[PBEsol] KN3 in R-3m: Debye temperature ΘD from the average sound velocity = 207.6 K
[r2SCAN] zirconium niobium silicide (ZrNbSi2) in R-3m: Debye temperature ΘD from the average sound velocity = 416.4 K
[PBEsol] Ca2PBr in R-3m: Debye temperature ΘD from the average sound velocity = 310.8 K
[PBEsol] CaSn intermetallic in Cmcm: Debye temperature ΘD from the average sound velocity = 248.7 K
[PBEsol] RuCoSi2 in P4/mmm: Debye temperature ΘD from the average sound velocity = 502.1 K
[PBEsol] scandium aluminum nitride (ScAlN2) in P-4m2: Debye temperature ΘD from the average sound velocity = 603.7 K
[r2SCAN] scandium monoselenide (ScSe) in P63/mmc, keeping the ScTe lattice: Debye temperature ΘD from the average sound velocity = 272.8 K
[r2SCAN] RhIrAl2 intermetallic in P4/mmm: Debye temperature ΘD from the average sound velocity = 451.5 K
[r2SCAN] B2 CoGa, keeping the CoAl lattice: Debye temperature ΘD from the average sound velocity = 385.1 K
[PBEsol] orthorhombic barium bromide: Debye temperature ΘD from the average sound velocity = 151.0 K
[r2SCAN] Mo2CGe in P-6m2: Debye temperature ΘD from the average sound velocity = 581.4 K
[PBEsol] RuMo intermetallic in P-6m2: Debye temperature ΘD from the average sound velocity = 463.1 K
[PBEsol] NiAs-type PtSn in P63/mmc, P = 4 GPa: Debye temperature ΘD from the average sound velocity = 238.4 K
[rVV10] face-centered cubic technetium: Debye temperature ΘD from the average sound velocity = 468.6 K [experiment: Tc (A3, P63/mmc): Debye temperature = 411 K]
[r2SCAN] iridium antimonide (Ir2Sb) in Fm-3m: Debye temperature ΘD from the average sound velocity = 273.4 K
[RPBE] bct tin in I4/mmm: Debye temperature ΘD from the average sound velocity = 90.91 K [experiment: Sn (phase not stated): Debye temperature = 200 K (metallic tin)]